Computed values

GGA-PBEsol run on one adsorbed Re atom on an Rh(111) substrate finished: adatom–Rh bond length (shortest) at the lowest-barrier diffusion transition state = 2.24 Å, height h at the TS of the most favorable hop, above the top atom of the clean surface = 1.62 Å, Bader charge at the transition state of the lowest-barrier hop = 0.38 e, Hirshfeld spin moment (absolute value) of the diffusing adatom at the top of the lowest hopping barrier = 0.00 μB
GGA-PBEsol run on single W atom adsorbed on a pseudomorphic Rh bilayer on Ru(0001) (remark: the added element's arrangement is assumed) finished: adatom–Rh bond length (shortest) at the lowest-barrier diffusion transition state = 2.23 Å, height h at the TS of the most favorable hop, above the top atom of the clean surface = 1.57 Å, Bader charge at the transition state of the lowest-barrier hop = 0.74 e, Hirshfeld spin moment (absolute value) of the diffusing adatom at the top of the lowest hopping barrier = 0.00 μB